Calculated properties

With transition-state theory on optB88-vdW//r²SCAN+rVV10 (no better than guessing on published processes), we obtain for the initial uptake of isopropoxodimethylaluminium with no inhibitor on uncovered Cu(111) compared with a SiOCH surrogate, methylated amorphous SiO2 carrying 2.8 Si-bound CH3 and 1.4 OH per nm² (precursor partial pressure 10 Pa) (remark: r2SCAN+rVV10 missed its lab check on sticking probabilities; first steps on ideal surfaces, not a film's selectivity; one patch of a glass that a learned potential made; the limits are for a further step that takes 1 s or no time; the slab may have a lower form; this approach missed its lab check on selectivity; uptake on Cu(111) may be too high; uptake on SiOCH may be too high) a lower limit of log10 of the uptake rate on Cu(111) over that on SiOCH (350 °C) of -1.3 and a upper limit of log10 of the uptake rate on Cu(111) over that on SiOCH (350 °C) of -0.2.